With GGA-PBEsol, we obtain for Gd-doped polar orthorhombic ZrO2 (Pca2₁) with Gd on 12.5% of cation sites and charge-compensating vacancies on 3.12% of O sites ((001) film, biaxial strain ε = +2%, one Zr28Gd4O62 quasirandom cell, lowest-lying unconstrained +P to −P path found, 32 f.u.) (remark: not checked against measurements; a more distorted form of the stress-free polar phase is lower) a ferroelectric switching barrier of 19.3 meV per formula unit.

Calculations on the intermediate complex on the reactant side of the transition state for the gas-phase insertion SnCl2 + SiHCl → Sn(SiHCl2)Cl (in the singlet electronic state) with PBE0-D3(BJ)//ωB97X-D3(BJ) (remark: not checked against measurements) yield an enthalpy relative to the separated reactants at 298 K of -126.1 kJ/mol.

With PBEsol on HSE06 geometries, we obtain for Ga_{i}-N_{O} in monoclinic gallium sesquioxide (charge +1, spin 1/2, on the O site with 3 Ga at a mean 1.87 Å, about Cs symmetry, nucleus: Ga with 3 O at 1.85 to 1.95 Å, 1 N at 1.96 Å and 1 Ga at 2.52 Å, part of the defect and with the most spin) (remark: this charge is never the stable one; the isotropic part lacks core polarization) an A_iso(⁶⁹Ga) of 1438 MHz and a dipolar hyperfine coupling T(⁶⁹Ga) (A∥ = A_iso + 2T) of 44.8 MHz.

With HSE, we obtain for V_{P}-Si_{In} in cubic indium monophosphide (space group F-43m) (charge +1, spin 1/2, about Cs symmetry, nucleus: In with 3 P at 2.59 to 2.67 Å and 1 In at 3.22 Å, 4.13 Å from the atom with the most spin, mean of 2 alike) a Voronoi spin population of the atom of 0.025 electrons, a PAW-sphere s spin population of the atom of 0.008 electrons, an atomic p spin population ρ_p (PAW sphere) of 0.007 electrons and a d contribution to the site's PAW-sphere spin magnetisation of 0.003 electrons.

Calculations on the gas-phase dissociative ionization e⁻ + Cr(C2H4)(CO)5 → Cr(C2H4)(CO)4 + CO⁺ + 2 e⁻ with r²SCAN-D4//ωB97X-D3(BJ) (remark: not checked against measurements) yield a 0 K thermochemical limit for the reaction of 15.42 eV.

With r²SCAN, we obtain for Y_{Ti}-Al_{Ti} in anatase titanium(IV) oxide (space group I4_1/amd) (most favourable atomic arrangement for each defect charge) (remark: not checked against measurements) an Ω_rel for q = -2 with E_F at the valence-band maximum of 12.0 Å3, a relaxation volume in charge state -2 with the Fermi level at the conduction band minimum of 13.1 Å3, a dE_f/dε_∥ ((001) biaxial strain, tension positive, charge state -2, E_F = E_VBM) of -196 meV/%, a rate of change of the formation energy with uniaxial-stress tensile strain along [100], q = -2, Fermi energy at the valence band edge, lowest value over orientations of -84 meV/% and a formation energy change per unit tensile strain under [100] uniaxial stress, highest value over orientations, q = -2, E_F at the valence band maximum of -75 meV/%.

Calculations on the ligand transfer F* + Ga(CH3)3 → CH3* + GaF(CH3)2, which hands CH3 to a top Zr atom (originally bonded to 6 F) on β-ZrF4(-111) (1.80 nm² cell) with r²SCAN+rVV10 (remark: not checked against measurements) yield a ΔE_ads before reaction (negative if bound) of -0.62 eV, a net reaction energy including product desorption, relative to the separated reactants of 1.09 eV, a reaction energy with products still adsorbed, relative to the separated reactants of -0.64 eV and a desorption energy of the product molecule of 1.74 eV.

With PBEsol on HSE06 geometries, we obtain for F_{O}-C_{O} in monoclinic zirconium(IV) oxide (space group P2_1/c) (charge 0, spin 1/2, on the O site with 4 Zr at a mean 2.21 Å and the O site with 3 Zr at a mean 2.09 Å, about C1 symmetry, nucleus: Zr with 6 O at 2.07 to 2.33 Å and 1 C at 2.20 Å, 2.2 Å from the atom with the most spin) (remark: this charge is never the stable one; the sign means little, as η is near 1) a quadrupolar coupling constant of ⁹¹Zr of -30.3 MHz.

Calculations on the gas-phase dissociative ionization e⁻ + Ti(NMe2)3(OSiH3) → Ti(NMe2)3⁺ + SiH3O + 2 e⁻ with B2GP-PLYP-D3(BJ)//ωB97X-D3(BJ) (remark: not checked against measurements) yield a 0 K thermochemical limit for the reaction of 10.97 eV.

Calculations on gaseous MoCl4Br (name: bromotetrachloromolybdenum) with binary-encounter-Bethe (BEB) theory on G0W0 levels//ωB97X-D3(BJ) (remark: not checked against measurements) yield a total electron impact ionisation cross-section at 10 eV of 0.0306 Å², a total electron impact ionisation cross-section at 12 eV of 0.653 Å², a total electron impact ionisation cross-section at 15 eV of 3.69 Å², a total electron impact ionisation cross-section at 20 eV of 9.53 Å², a total electron impact ionisation cross-section at 30 eV of 16.7 Å² and a total electron impact ionisation cross-section at 50 eV of 22.0 Å².

With LC-ωPBE-D3(BJ)/SMD//B3LYP-D4, we obtain for wet-etch cleavage of the B–N linkage in B(NH2)2–NHB(NH2)2 by OH⁻ in aqueous solution, a cluster model for boron nitride (microsolvated by 3 extra waters, 1 mol/L etchant, associative route) (remark: this method missed its lab check) an effective activation Gibbs energy at 25 °C (maximum rise above the lowest preceding minimum, reactants included) of 104.3 kJ/mol and a common logarithm of the transition-state theory (TST) rate per bond per second in 1 molar etchant at 25 °C of -5.5.

Calculations on the reaction ScCp2Cl* → ScCp2* + Cl* on Al/Sc-terminated Al3Sc(111) precovered with 6.9 CH3 per nm² (2.03 nm² cell) with harmonic transition-state theory on RPBE//rev-vdW-DF2 (remark: may be too fast, as any rise to the separated fragments isn't counted; the reactant is unbound in this method, so this means little) yield a base-10 logarithm of the forward reaction rate constant in s⁻¹ at 200 °C of -1.2, a base-10 logarithm of the forward reaction rate constant in s⁻¹ at 300 °C of 1.2 and a base-10 logarithm of the forward reaction rate constant in s⁻¹ at 400 °C of 2.9.

With r²SCAN on r²SCAN+rVV10 geometries, we obtain for reacted TiBr4 (split into Br3Ti (on O and Ru) and Br (on Ru)) on Ru(0001), with a quarter layer of O in hcp hollows (2×2) (coverage 0.99 per nm²) (remark: other products may be lower) a work function (WF) of the surface with the adsorbed species of 5.49 eV.

With r²SCAN+rVV10, we obtain for the reaction HBr(g) → HBr(surface, split or whole) on initially bare C-type (bixbyite) Y2O3(111) after HBr adsorption to a surface coverage of 1.5 per square nanometer (1.94 nm² supercell) (remark: not checked against measurements) an average reaction energy from zero to this coverage of -3.53 eV and an interval-averaged reaction energy (coverage from 0.5/nm² to the current coverage) of -3.46 eV.

With r²SCAN on HSE06 geometries, we obtain for O_{N}-Ge_{Al} in 2H-aluminium nitride (charge -1, spin 1/2, about C1 symmetry, nucleus: N with 4 Al at 1.88 to 1.90 Å, 3.47 Å from the atom with the most spin) (remark: this charge is never the stable one) a ¹⁴N nuclear quadrupole coupling constant of 0.16 MHz and a Voronoi spin population of the atom of 0.040 electrons.

Calculations on the reaction Si-N + H2S → Si-SH + H-N of one molecule with one Si-N bond in amorphous SiOCN with 11% H (modelled as Si40O40N18C10H14) (at one 1.74 Å bond picked as typical, with the attacked Si bonded to 3 O and 1 N, and the leaving N to 1 H and 2 Si at angles of 107° and 139° to the bond) with PBE0-D3(BJ) on r²SCAN+rVV10 geometries (remark: the same calculation in r2SCAN+rVV10 missed its lab check on reaction energies; the glass is a bond-switching model; the attacked bond doesn't fully break) yield a ΔE_r with respect to the isolated gas molecule and the empty glass host (exothermic if < 0) of 1.34 eV.

Calculations on one Mg adatom at the A step of Cu(111), the step with a square microfacet with transition-state theory on RPBE with r²SCAN+rVV10's prefactor (remark: the same calculation in r2SCAN+rVV10 missed its lab check on barriers) yield a hop frequency per pathway along the bottom of the step at 25 °C of 1.1e+10 s⁻¹, a hop frequency per pathway along the bottom of the step at 100 °C of 3.5e+10 s⁻¹ and a hop frequency per pathway along the bottom of the step at 250 °C of 1.3e+11 s⁻¹.

Calculations on gaseous HfOCl2 (name: dichlorooxohafnium) with binary-encounter-Bethe (BEB) theory on G0W0 levels//ωB97X-D3(BJ) (remark: not checked against measurements) yield a total electron impact ionisation cross-section at 12 eV of 0.0958 Å², a total electron impact ionisation cross-section at 15 eV of 1.80 Å², a total electron impact ionisation cross-section at 20 eV of 4.89 Å², a total electron impact ionisation cross-section at 30 eV of 8.78 Å², a total electron impact ionisation cross-section at 50 eV of 11.9 Å² and a total electron impact ionisation cross-section at 70 eV of 12.6 Å².

Calculations on the reaction Zn* + F* + SiCl4(g) → ZnCl* + SiFCl3(g) at a top Zn atom (originally bonded to 5 F) on ZnF2(101) (1.32 nm² cell) with r²SCAN+rVV10 (remark: not checked against measurements) yield a ΔE_rxn for the ligand-uptake step of -0.95 eV.

Calculations on C on As's site at the Al core of the 30° Shockley partial in AlAs (space group F-43m) (Burgers vector 1/6⟨112⟩, line along ⟨110⟩, glide plane (111), core structure: glide set, with its core atoms paired along the line, one defect per 16.1 Å of line) with HSE06 on r²SCAN geometries (remark: not checked against measurements) yield a most stable charge state at the dislocation core with the Fermi level at mid-gap of 1 e and a most stable charge state in the bulk with the Fermi level at mid-gap of -1 e.

Calculations on a surface O atom (bonded to H and Zn; accepting 2 H bonds from O; 0.6 Å above the adsorbate-free surface's top heavy atom) beside intact adsorbed H2O on ZnO(0001) (wurtzite, hydroxylated, 5.6 bridging OH/nm²) (surface coverage 0.92 nm⁻²) with PBEsol ΔSCF on r²SCAN+rVV10 geometries (remark: the slab has an unscreened polarization field; the slab's own field lowers the top's lines by roughly 0.2 eV against the substrate's; a bond of the surface opens) yield a binding energy E_b of the oxygen 1s level with respect to the vacuum level of the surface without adsorbates (calibrated to one measured line) of 534.33 eV and a ΔE_B(O 1s) relative to the substrate line of 0.81 eV.

With B3LYP-D4/C-PCM with 12 explicit outer waters, we obtain for [Ge(C2H4O2)(OH)3]⁻ in aqueous solution (trigonal bipyramidal, singlet, ligand bound by 2 alcohol O; ligand, in any protonation state: ethylene glycol) a mean Ge–O(alcohol) bond length of 1.867 Å, an average Ge–OH bond length of 1.846 Å, a no. of H-bonds donated to outer H₂O of 3 and a number of H-bonds accepted by the solute from the outer waters of 9.

Calculations on an O atom (bonded to 2 In and 1 Ga; 2.88 Å from the defect) at an O vacancy holding one H (charge +1; as H on metal; the missing O was bonded to 3 In; nearest metals In at 2.0 Å, In at 2.1 Å, In at 2.3 Å, Zn at 2.8 Å and Ga at 3.3 Å) in amorphous In-Ga-Zn oxide (In:Ga:Zn = 3:1:1) with r²SCAN (remark: such values missed their lab check; a learned potential made the glass; includes a lasting rearrangement of the glass) yield a ¹⁷O quadrupole coupling C_Q (eQV_zz/h) of 3.93 MHz and a quadrupolar asymmetry of 0.29.

With HSE06 on r²SCAN+rVV10 geometries, we obtain for polar orthorhombic ZrO2 (space group 29) with a cation-site Ce fraction of 6.25% (lattice-matched to the polar phase's (001) plane under +3% biaxial strain, own minimum-energy orientation, cation disorder from a single Zr30Ce2O64 SQS) (remark: not checked against measurements) a film energy relative to the polar orthorhombic phase (Pca2_1) film of -21.3 meV per formula unit.